Simulation summary

Within optB88-vdW//r²SCAN+rVV10, an inhibitor layer of hexafluoroacetylacetone (enol) (bound by Hhfac → C5HO2F6* + ½ H2) on bare TiN(100) slab (1.78 nm² periodic slab model) (remark: r2SCAN+rVV10 missed its lab check on layers' densities and losses; its electronic state is in doubt) is found to have a differential reaction energy per molecule between coverages of 0 and 0.6 nm⁻² of -3.01 eV, a differential reaction energy per molecule between coverages of 0.6 and 1.1 nm⁻² of -2.97 eV, a differential reaction energy per molecule between coverages of 1.1 and 1.7 nm⁻² of -2.96 eV and a differential reaction energy per molecule between coverages of 1.7 and 2.2 nm⁻² of -2.73 eV.